Simulation summary

Na interstitial defect near the interface between SiO₂ and the underlying Si₃N₄, 2.9 Å into the amorphous SiO2 from interface 2, bonded to 6 O at charge +1 / hybrid DFT (HSE06) (remark: one site in one model) / length of the Na atom's shortest bond, to O (charge state +1): 2.371 Å